Computed values

We ran Boltzmann equation in r2SCAN+U, with Hf's mass set to 47.9 on ordered Hf0.25Ti0.75O2 in P-4m2, #115 (temperature: 300, mass of: Hf, mass: 47.9) and found that its interband tunnelling share of the lattice thermal conductivity at 300 K (Boltzmann equation, r²SCAN+U, modified mass for one element) is 19.21 %, its relative contribution of four-phonon processes to the scattering of heat-carrying modes at 300 K, from the r²SCAN+U Boltzmann transport equation with the atomic mass of one element modified is 18.0 %, its phonon MFP at 50% κL accumulation at 300 K from the r2SCAN+U BTE with the atomic mass of one element modified is 3.5 nm, its lattice thermal conductivity along the a axis at 300 K from the Boltzmann transport equation using r²SCAN+U, with the mass of one element altered is 6.24 W/m-K, its κph along b (300 K, Peierls–Boltzmann equation, r²SCAN+U, mass substitution on one element) is 6.24 W/m-K and its c-axis lattice thermal conductivity at 300 K from the Boltzmann transport equation in r2SCAN+U with the atomic mass of one element modified is 2.17 W/m-K.
When B2CoGaO6 in R-3, #148 (temperature: 300, mass of: Ga, mass: 27.0) is calculated with Boltzmann equation in r2SCAN+U, with Ga's mass set to 27, the interband tunnelling share of the lattice thermal conductivity at 300 K (Boltzmann equation, r²SCAN+U, modified mass for one element) is 0.98 %, the relative contribution of four-phonon processes to the scattering of heat-carrying modes at 300 K, from the r²SCAN+U Boltzmann transport equation with the atomic mass of one element modified is 2.4 %, the phonon MFP at 50% κL accumulation at 300 K from the r2SCAN+U BTE with the atomic mass of one element modified is 63.4 nm, the lattice thermal conductivity along the a axis at 300 K from the Boltzmann transport equation using r²SCAN+U, with the mass of one element altered is 40.40 W/m-K, the κph along b (300 K, Peierls–Boltzmann equation, r²SCAN+U, mass substitution on one element) is 40.40 W/m-K and the c-axis lattice thermal conductivity at 300 K from the Boltzmann transport equation in r2SCAN+U with the atomic mass of one element modified is 32.69 W/m-K.
We ran Boltzmann equation in r2SCAN+U, with Mg's mass set to 65.4 on normal spinel Mg2TiO4 in Fd-3m (temperature: 300, mass of: Mg, mass: 65.4) and found that its interband tunnelling share of the lattice thermal conductivity at 300 K (Boltzmann equation, r²SCAN+U, modified mass for one element) is 2.92 %, its relative contribution of four-phonon processes to the scattering of heat-carrying modes at 300 K, from the r²SCAN+U Boltzmann transport equation with the atomic mass of one element modified is 4.1 %, its phonon MFP at 50% κL accumulation at 300 K from the r2SCAN+U BTE with the atomic mass of one element modified is 150.1 nm, its lattice thermal conductivity along the a axis at 300 K from the Boltzmann transport equation using r²SCAN+U, with the mass of one element altered is 19.56 W/m-K, its κph along b (300 K, Peierls–Boltzmann equation, r²SCAN+U, mass substitution on one element) is 19.56 W/m-K and its c-axis lattice thermal conductivity at 300 K from the Boltzmann transport equation in r2SCAN+U with the atomic mass of one element modified is 19.56 W/m-K.
We ran Boltzmann equation in r2SCAN+U, with Co's mass set to 27 on delafossite CoCuO2 (temperature: 300, mass of: Co, mass: 27.0) and found that its interband tunnelling share of the lattice thermal conductivity at 300 K (Boltzmann equation, r²SCAN+U, modified mass for one element) is 0.10 %, its relative contribution of four-phonon processes to the scattering of heat-carrying modes at 300 K, from the r²SCAN+U Boltzmann transport equation with the atomic mass of one element modified is 12.6 %, its phonon MFP at 50% κL accumulation at 300 K from the r2SCAN+U BTE with the atomic mass of one element modified is 123.2 nm, its lattice thermal conductivity along the a axis at 300 K from the Boltzmann transport equation using r²SCAN+U, with the mass of one element altered is 122.19 W/m-K, its κph along b (300 K, Peierls–Boltzmann equation, r²SCAN+U, mass substitution on one element) is 122.19 W/m-K and its c-axis lattice thermal conductivity at 300 K from the Boltzmann transport equation in r2SCAN+U with the atomic mass of one element modified is 88.55 W/m-K.
When O8TlV3 in P21/m, #11 (temperature: 300, mass of: Tl, mass: 132.9) is calculated with Boltzmann equation in r2SCAN+U, with Tl's mass set to 132.9, the interband tunnelling share of the lattice thermal conductivity at 300 K (Boltzmann equation, r²SCAN+U, modified mass for one element) is 30.43 %, the relative contribution of four-phonon processes to the scattering of heat-carrying modes at 300 K, from the r²SCAN+U Boltzmann transport equation with the atomic mass of one element modified is 14.6 %, the phonon MFP at 50% κL accumulation at 300 K from the r2SCAN+U BTE with the atomic mass of one element modified is 1.6 nm, the lattice thermal conductivity along the a axis at 300 K from the Boltzmann transport equation using r²SCAN+U, with the mass of one element altered is 1.43 W/m-K, the κph along b (300 K, Peierls–Boltzmann equation, r²SCAN+U, mass substitution on one element) is 1.39 W/m-K and the c-axis lattice thermal conductivity at 300 K from the Boltzmann transport equation in r2SCAN+U with the atomic mass of one element modified is 0.49 W/m-K.
When O4PtTi in Cmmm, #65 (temperature: 300, mass of: Pt, mass: 48.0) is calculated with Boltzmann equation in r2SCAN+U, with Pt's mass set to 48, the interband tunnelling share of the lattice thermal conductivity at 300 K (Boltzmann equation, r²SCAN+U, modified mass for one element) is 1.48 %, the relative contribution of four-phonon processes to the scattering of heat-carrying modes at 300 K, from the r²SCAN+U Boltzmann transport equation with the atomic mass of one element modified is 7.8 %, the phonon MFP at 50% κL accumulation at 300 K from the r2SCAN+U BTE with the atomic mass of one element modified is 41.2 nm, the lattice thermal conductivity along the a axis at 300 K from the Boltzmann transport equation using r²SCAN+U, with the mass of one element altered is 19.81 W/m-K, the κph along b (300 K, Peierls–Boltzmann equation, r²SCAN+U, mass substitution on one element) is 18.57 W/m-K and the c-axis lattice thermal conductivity at 300 K from the Boltzmann transport equation in r2SCAN+U with the atomic mass of one element modified is 43.70 W/m-K.
We ran Boltzmann equation in r2SCAN+U, with Ba's mass set to 300 on BaNiO2 in Cmcm, #63 (temperature: 300, mass of: Ba, mass: 300.0) and found that its interband tunnelling share of the lattice thermal conductivity at 300 K (Boltzmann equation, r²SCAN+U, modified mass for one element) is 2.90 %, its relative contribution of four-phonon processes to the scattering of heat-carrying modes at 300 K, from the r²SCAN+U Boltzmann transport equation with the atomic mass of one element modified is 13.8 %, its phonon MFP at 50% κL accumulation at 300 K from the r2SCAN+U BTE with the atomic mass of one element modified is 10.4 nm, its lattice thermal conductivity along the a axis at 300 K from the Boltzmann transport equation using r²SCAN+U, with the mass of one element altered is 2.09 W/m-K, its κph along b (300 K, Peierls–Boltzmann equation, r²SCAN+U, mass substitution on one element) is 2.16 W/m-K and its c-axis lattice thermal conductivity at 300 K from the Boltzmann transport equation in r2SCAN+U with the atomic mass of one element modified is 13.75 W/m-K.
When O6Pt2Ti in P42/mnm, #136 (temperature: 300, mass of: Pt, mass: 47.9) is calculated with Boltzmann equation in r2SCAN+U, with Pt's mass set to 47.9, the interband tunnelling share of the lattice thermal conductivity at 300 K (Boltzmann equation, r²SCAN+U, modified mass for one element) is 1.62 %, the relative contribution of four-phonon processes to the scattering of heat-carrying modes at 300 K, from the r²SCAN+U Boltzmann transport equation with the atomic mass of one element modified is 5.8 %, the phonon MFP at 50% κL accumulation at 300 K from the r2SCAN+U BTE with the atomic mass of one element modified is 70.0 nm, the lattice thermal conductivity along the a axis at 300 K from the Boltzmann transport equation using r²SCAN+U, with the mass of one element altered is 29.19 W/m-K, the κph along b (300 K, Peierls–Boltzmann equation, r²SCAN+U, mass substitution on one element) is 29.19 W/m-K and the c-axis lattice thermal conductivity at 300 K from the Boltzmann transport equation in r2SCAN+U with the atomic mass of one element modified is 37.30 W/m-K.
We ran Boltzmann equation in r2SCAN+U, with Ni's mass set to 24.3 on MgNiO3 in R-3 (temperature: 300, mass of: Ni, mass: 24.3) and found that its interband tunnelling share of the lattice thermal conductivity at 300 K (Boltzmann equation, r²SCAN+U, modified mass for one element) is 1.39 %, its relative contribution of four-phonon processes to the scattering of heat-carrying modes at 300 K, from the r²SCAN+U Boltzmann transport equation with the atomic mass of one element modified is 3.6 %, its phonon MFP at 50% κL accumulation at 300 K from the r2SCAN+U BTE with the atomic mass of one element modified is 51.9 nm, its lattice thermal conductivity along the a axis at 300 K from the Boltzmann transport equation using r²SCAN+U, with the mass of one element altered is 26.10 W/m-K, its κph along b (300 K, Peierls–Boltzmann equation, r²SCAN+U, mass substitution on one element) is 26.10 W/m-K and its c-axis lattice thermal conductivity at 300 K from the Boltzmann transport equation in r2SCAN+U with the atomic mass of one element modified is 20.43 W/m-K.
When CaO8ThV2 in I-4, #82 (temperature: 300, mass of: Ca, mass: 232.0) is calculated with Boltzmann equation in r2SCAN+U, with Ca's mass set to 232, the interband tunnelling share of the lattice thermal conductivity at 300 K (Boltzmann equation, r²SCAN+U, modified mass for one element) is 8.68 %, the relative contribution of four-phonon processes to the scattering of heat-carrying modes at 300 K, from the r²SCAN+U Boltzmann transport equation with the atomic mass of one element modified is 4.8 %, the phonon MFP at 50% κL accumulation at 300 K from the r2SCAN+U BTE with the atomic mass of one element modified is 32.4 nm, the lattice thermal conductivity along the a axis at 300 K from the Boltzmann transport equation using r²SCAN+U, with the mass of one element altered is 3.94 W/m-K, the κph along b (300 K, Peierls–Boltzmann equation, r²SCAN+U, mass substitution on one element) is 3.94 W/m-K and the c-axis lattice thermal conductivity at 300 K from the Boltzmann transport equation in r2SCAN+U with the atomic mass of one element modified is 3.02 W/m-K.